PdHgF6 (R-3): calculated and measured properties

### Lattice constant a
| source | value | notes |
|---|---|---|
| expt. | 5 Å | powder |
| r²SCAN | 5.1 Å | calculated |

### Lattice constant c
| source | value | notes |
|---|---|---|
| expt. | 14.2 Å | powder |
| r²SCAN | 14.69 Å | calculated |